Computed values

Within r2SCAN, intermetallic TaNbPd4 (space group Cmmm) (+2% (001) biaxial strain) is found to have a first-shell Nb bond distance (max.) of 2.907 Å and an ε⊥ (normal to the (001) plane) of -1.379 %. the lutetium iron germanide LuFeGe2 (space group Cmcm) was studied in r2SCAN, where its average volume per atom equals 17 Å³/atom. Within HSE06, Pb3S2Se2Zn (space group R3m) is found to have a theoretical band gap of 0.5 eV. intermetallic Nb4Mo3Ru (space group Pmmm) was studied in r2SCAN, where its average volume per atom equals 16 Å³/atom. GeNi6Si (space group P4/mmm) was studied in LDA, where its average volume per atom equals 10 Å³/atom. intermetallic Co3PtCu3 (space group R3m) was studied in SevenNet-l3i5 (machine-learned potential), where its bulk elastic modulus equals 210 GPa. magnesium germanium diarsenide (space group I-42d) (under 1 GPa) was studied in r2SCAN, where its average volume per atom equals 24 Å³/atom. NiGa2S4 (space group C2/m) (-3% biaxial strain in the (001) plane) was studied in r2SCAN+D3(BJ), where its net spin moment equals 0.0 Bohr magnetons per atom. chalcopyrite-type zinc tin antimonide (-1% (110) biaxial strain) was studied in r2SCAN, where its strain energy Es equals 1.994 meV per atom and its mean in-plane stress (negative in compression) equals -1.023 GPa. intermetallic Sr3Pd7Cu2 (space group R-3m) (under 2.5 GPa) was studied in r2SCAN, where its density of electronic states g(E) within roughly 0.4 eV on either side of the Fermi level equals 0.371 states/eV per atom. Within PBEsol, Mg2S3TeZn2 (space group Cm) is found to have a ΔHf of -1.0 eV per atom. intermetallic SrAuNi4 (space group P-6m2) was studied in PBEsol, where its density of electronic states g(E) within roughly 0.2 eV on either side of the Fermi level equals 0.991 states/eV per atom, its spin polarization ratio near the Fermi energy equals -54.25 % and its max. atomic spin moment ms equals 0.466 μ_B. Within TM, GeSe2Sn (space group C2/m) (uniaxial strain ε = -1% along [0001]) is found to have an average volume per atom of 24 Å³/atom. intermetallic Pd4PtNi5 (space group C2/m) (fixed Fe4PtNi5 cell) was studied in r2SCAN, where its net spin moment equals 0.6 Bohr magnetons per atom. NiCrF5 (space group C2/c) was studied in PBEsol, where its ΔHf equals -2.1 eV per atom. Within HSE06, AgAlO8Se2 (space group C2/m) (under 4 GPa) is found to have a cell length a of 7.949 Å, a lattice parameter b of 5.288 Å, a c lattice constant of 7.059 Å, a crystal density of 4.723 g/cm3, a ⟨dNN⟩ of 1.718 Å and a shortest Ag–neighbor distance in the first coordination shell of 2.493 Å.